DFT results

| crystal | method | temperature of the DLTS peak [K] |
|---|---|---|
| Ga32In4N36 with the Mg–As pair defect | HSE06 level and multiphonon plus radiative capture, with detailed balance | 600 |
| Al24Ga12N36 with the C–Si pair defect | HSE06 level and multiphonon plus radiative capture, with detailed balance | 356 |
| Al8Ga27In1N36 with the Be–P pair defect | HSE06 level and multiphonon plus radiative capture, with detailed balance | 583 |
| Al26Ga10N36 with the C–Si pair defect | HSE06 level and multiphonon plus radiative capture, with detailed balance | 369 |